Simulation summary

## AgCdInPo3 (Cm)
r²SCAN+rVV10 results
volume: 37.0 Å³/atom